Task: estimate the transition-state theory on HSE06-D3(BJ)//r²SCAN+rVV10 result for the etch step (*N)SiF3 + H2O(g) → *NH + SiF3(OH)(g) (H2O breaking the last Si-N back bond; once the site has reacted with 2 HF) on β-Si3N4(0001) with OH and NH coverages of 6.0 and 6.0 nm⁻² (simulation cell of 1.50 nm²) (remark: r2SCAN+rVV10 missed its lab check on barriers; the surface is metastable, as it has a lower form).
Answer: base-10 logarithm of the reaction rate in s⁻¹ per unoccupied site, starting from the gaseous reactant at 1 Torr and 25 °C -14.9, base-10 logarithm of the reaction rate in s⁻¹ per unoccupied site, starting from the gaseous reactant at 1 Torr and 250 °C -7.9, base-10 logarithm of the reaction rate in s⁻¹ per unoccupied site, starting from the gaseous reactant at 1 Torr and 600 °C -4.0, log10 k (k in s⁻¹, reaction from the adsorbed state, 25 °C) -12.8, log10 k (k in s⁻¹, reaction from the adsorbed state, 250 °C) -2.3 and log10 k (k in s⁻¹, reaction from the adsorbed state, 600 °C) 3.2

Task: estimate the transition-state theory on RPBE//r²SCAN+rVV10 result for the reaction GaCl3(g) + H* → GaCl2* + HCl(g) (exchange with a surface group; the two bonds swap partners) at a surface Si atom on Si(111) surface covered with adsorbed hydrogen (A = 1.15 nm² per surface cell) (remark: not checked against measurements).
Answer: log₁₀ of the rate of crossing the barrier from the gas, per free site, in s⁻¹, at p = 1 Torr and T = 400 °C -9.9, log₁₀ of the rate of crossing the barrier from the gas, per free site, in s⁻¹, at p = 1 Torr and T = 600 °C -7.0, log₁₀ of the rate of crossing the barrier from the gas, per free site, in s⁻¹, at p = 1 Torr and T = 800 °C -5.2 and log₁₀ of the rate of crossing the barrier from the gas, per free site, in s⁻¹, at p = 1 Torr and T = 1000 °C -3.9

Task: estimate the transition-state theory on rev-vdW-DF2//r²SCAN+rVV10 result for the ligand transfer F* + BCl3 → Cl* + BFCl2, which hands Cl to a top Al atom (originally bonded to 2 O and 2 F) on amorphous Al2O3 with 7.2×10¹⁴ F atoms/cm² (surface area of 1.11 nm² per cell) (remark: r2SCAN+rVV10 missed its lab check on barriers; a barrierless path may exist; a lower path may exist; one patch of a glass that a learned potential made; the surface is metastable, as it has a lower form).
Answer: log10 of the rate per vacant site in s⁻¹ for barrier crossing from the gas phase, 1 Torr and 150 °C 2.7, log10 of the rate per vacant site in s⁻¹ for barrier crossing from the gas phase, 1 Torr and 250 °C 2.4, log10 of the rate per vacant site in s⁻¹ for barrier crossing from the gas phase, 1 Torr and 350 °C 2.3, log10 of the surface reaction rate constant in s⁻¹ at 150 °C, from the adsorbed state 9.3, log10 of the surface reaction rate constant in s⁻¹ at 250 °C, from the adsorbed state 9.8 and log10 of the surface reaction rate constant in s⁻¹ at 350 °C, from the adsorbed state 10.2

Q: What does transition-state theory on rev-vdW-DF2//r²SCAN+rVV10 give for the reaction O-InMe2* + H2O → O-InMe(OH)* + CH4 (co-reactant's ligand exchange; following O-H* + InMe3 → O-InMe2* + CH4; the grafted In is bonded to one O and one OH of the surface) on hydroxylated rutile SnO2(110) with 4.7 terminal OH and 4.7 bridging OH per nm² (A = 1.29 nm² per surface cell) (remark: r2SCAN+rVV10 missed its lab check on barriers; a lower path may exist; sensitive to the slab's thickness)?
A: The log₁₀ of the rate of crossing the barrier from the gas, per free site, in s⁻¹, at p = 1 Torr and T = 100 °C is -2.9, the log₁₀ of the rate of crossing the barrier from the gas, per free site, in s⁻¹, at p = 1 Torr and T = 200 °C is -1.7, the log₁₀ of the rate of crossing the barrier from the gas, per free site, in s⁻¹, at p = 1 Torr and T = 300 °C is -1.0, the log₁₀ of the rate of crossing the barrier from the gas, per free site, in s⁻¹, at p = 1 Torr and T = 400 °C is -0.4, the log10 of the surface reaction rate constant in s⁻¹, starting from the adsorbed state, at 100 °C is -0.7 and the log10 of the surface reaction rate constant in s⁻¹, starting from the adsorbed state, at 200 °C is 2.3.

Task: estimate the transition-state theory on RPBE//r²SCAN+rVV10 result for the reaction Ge2H6(g) → GeH3* + GeH3* (dissociative adsorption) at the two atoms of one dimer (bare Si and bare Si) on Si0.5Ge0.5(001) 2×1 surface with spectator H adatoms away from the reaction site (A = 2.46 nm² per surface cell) (remark: r2SCAN+rVV10 missed its lab check on barriers; a lower path may exist; one random arrangement of the alloy).
Answer: log₁₀ of the rate of crossing the barrier from the gas, per free site, in s⁻¹, at p = 1 Torr and T = 400 °C -6.4, log₁₀ of the rate of crossing the barrier from the gas, per free site, in s⁻¹, at p = 1 Torr and T = 600 °C -4.6, log₁₀ of the rate of crossing the barrier from the gas, per free site, in s⁻¹, at p = 1 Torr and T = 800 °C -3.4 and log₁₀ of the rate of crossing the barrier from the gas, per free site, in s⁻¹, at p = 1 Torr and T = 1000 °C -2.5

Task: estimate the transition-state theory on rev-vdW-DF2//r²SCAN+rVV10 result for the reaction SiH2Cl2(g) → SiH2Cl* + Cl* (dissociative adsorption; SiH2Cl goes to the Ge atom and Cl to the Si atom) at the two atoms of one dimer (bare Si and bare Ge) on Si0.75Ge0.25(001)-(2×1) with H background coverage around the reaction site, fully strained to Si (−1.0%) (A = 2.36 nm² per surface cell) (remark: r2SCAN+rVV10 missed its lab check on barriers; a barrierless path may exist; one random arrangement of the alloy).
Answer: log₁₀ of the rate of crossing the barrier from the gas, per free site, in s⁻¹, at p = 1 Torr and T = 400 °C 1.8, log₁₀ of the rate of crossing the barrier from the gas, per free site, in s⁻¹, at p = 1 Torr and T = 600 °C 1.7, log₁₀ of the rate of crossing the barrier from the gas, per free site, in s⁻¹, at p = 1 Torr and T = 800 °C 1.7, log₁₀ of the rate of crossing the barrier from the gas, per free site, in s⁻¹, at p = 1 Torr and T = 1000 °C 1.7, log10 of the surface reaction rate constant in s⁻¹, starting from the adsorbed state, at 400 °C 10.2 and log10 of the surface reaction rate constant in s⁻¹, starting from the adsorbed state, at 600 °C 10.6

Task: estimate the transition-state theory on HSE06-D3(BJ)//r²SCAN+rVV10 result for the reaction SiCl2(g) + H* → SiHCl2* (insertion in a surface bond) at a surface Ge atom on H-covered Ge(001)-2×1 (2.56 nm² cell) (remark: not checked against measurements).
Answer: log₁₀ of the rate of crossing the barrier from the gas, per free site, in s⁻¹, at p = 1 Torr and T = 300 °C 2.9, log₁₀ of the rate of crossing the barrier from the gas, per free site, in s⁻¹, at p = 1 Torr and T = 400 °C 2.7, log₁₀ of the rate of crossing the barrier from the gas, per free site, in s⁻¹, at p = 1 Torr and T = 500 °C 2.6, log10 of the surface reaction rate constant in s⁻¹, starting from the adsorbed state, at 300 °C 7.2, log10 of the surface reaction rate constant in s⁻¹, starting from the adsorbed state, at 400 °C 8.0 and log10 of the surface reaction rate constant in s⁻¹, starting from the adsorbed state, at 500 °C 8.7

Task: estimate the transition-state theory on HSE06-D3(BJ)//r²SCAN+rVV10 result for the etch step (*O)3Si(CH3) + H2O(g) → (*O)2Si(CH3)(OH) + *OH (H2O breaking the Si-O back bond) on α-cristobalite SiO2(101) with 4.9 Si-CH3 per nm² (simulation cell of 1.63 nm²) (remark: r2SCAN+rVV10 missed its lab check on barriers; a lower path may exist).
Answer: base-10 logarithm of the reaction rate in s⁻¹ per unoccupied site, starting from the gaseous reactant at 1 Torr and 25 °C -24.3, base-10 logarithm of the reaction rate in s⁻¹ per unoccupied site, starting from the gaseous reactant at 1 Torr and 250 °C -13.2, base-10 logarithm of the reaction rate in s⁻¹ per unoccupied site, starting from the gaseous reactant at 1 Torr and 600 °C -7.1, log10 k (k in s⁻¹, reaction from the adsorbed state, 25 °C) -18.8, log10 k (k in s⁻¹, reaction from the adsorbed state, 250 °C) -5.8 and log10 k (k in s⁻¹, reaction from the adsorbed state, 600 °C) 1.1

Q: What does transition-state theory on HSE06-D3(BJ)//r²SCAN+rVV10 give for the reaction Si2H6(g) → SiH3* + SiH3* (dissociative adsorption; SiH3 goes to the P atom and SiH3 to the Si atom) at the two atoms of one dimer (bare Si and bare P) on otherwise H-saturated Si(001)(2×1) (A = 2.36 nm² per surface cell) (remark: r2SCAN+rVV10 missed its lab check on barriers)?
A: The log₁₀ of the rate of crossing the barrier from the gas, per free site, in s⁻¹, at p = 1 Torr and T = 400 °C is 2.4, the log₁₀ of the rate of crossing the barrier from the gas, per free site, in s⁻¹, at p = 1 Torr and T = 600 °C is 2.5, the log₁₀ of the rate of crossing the barrier from the gas, per free site, in s⁻¹, at p = 1 Torr and T = 800 °C is 2.6, the log₁₀ of the rate of crossing the barrier from the gas, per free site, in s⁻¹, at p = 1 Torr and T = 1000 °C is 2.7, the log10 of the surface reaction rate constant in s⁻¹, starting from the adsorbed state, at 400 °C is 8.4 and the log10 of the surface reaction rate constant in s⁻¹, starting from the adsorbed state, at 600 °C is 9.4.

Task: estimate the transition-state theory on HSE06-D3(BJ)//r²SCAN+rVV10 result for the reaction N-AlMeCl* + NH2 → N-AlCl(CH2)* + NH3 (hydrogen abstraction by a radical; following N-H* + AlMe2Cl → N-AlMeCl* + CH4; the grafted Al is bonded to one N and one NH2 of the surface) on NH2/H-terminated AlN(10-10) (one NH2 per surface Al, one H per surface N) (in-plane supercell area of 0.93 nm²) (remark: not checked against measurements).
Answer: base-10 logarithm of the forward reaction rate (s⁻¹ per vacant site) for the gaseous reactant at 1 Torr and 100 °C 3.0, base-10 logarithm of the forward reaction rate (s⁻¹ per vacant site) for the gaseous reactant at 1 Torr and 200 °C 3.0, base-10 logarithm of the forward reaction rate (s⁻¹ per vacant site) for the gaseous reactant at 1 Torr and 300 °C 3.0, base-10 logarithm of the forward reaction rate (s⁻¹ per vacant site) for the gaseous reactant at 1 Torr and 400 °C 3.0, base-10 logarithm of the forward reaction rate constant (s⁻¹) from the adsorbed complex at 100 °C 9.3 and base-10 logarithm of the forward reaction rate constant (s⁻¹) from the adsorbed complex at 200 °C 9.6

Task: estimate the transition-state theory on RPBE//r²SCAN+rVV10 result for the reaction H2O(g) → OH* + H* (dissociative adsorption; OH goes to the In atom and H to the P atom) at the two atoms of one dimer (bare In and bare P) on InP (001) (clean, 2x4 mixed-dimer reconstruction) (A = 2.77 nm² per surface cell) (remark: r2SCAN+rVV10 missed its lab check on barriers).
Answer: log₁₀ of the rate of crossing the barrier from the gas, per free site, in s⁻¹, at p = 1 Torr and T = 400 °C -1.7, log₁₀ of the rate of crossing the barrier from the gas, per free site, in s⁻¹, at p = 1 Torr and T = 550 °C -0.9 and log₁₀ of the rate of crossing the barrier from the gas, per free site, in s⁻¹, at p = 1 Torr and T = 700 °C -0.3

Task: estimate the transition-state theory on RPBE//r²SCAN+rVV10 result for the reaction NH3(g) → NH2* + H* (dissociative adsorption) at two neighbouring top atoms (bare C and bare C) on 4H-SiC (000-1) surface with the remaining sites H-covered (A = 0.98 nm² per surface cell) (remark: r2SCAN+rVV10 missed its lab check on barriers; a spin crossing wasn't calculated).
Answer: log₁₀ of the rate of crossing the barrier from the gas, per free site, in s⁻¹, at p = 1 Torr and T = 1350 °C 3.3 and log₁₀ of the rate of crossing the barrier from the gas, per free site, in s⁻¹, at p = 1 Torr and T = 1600 °C 3.2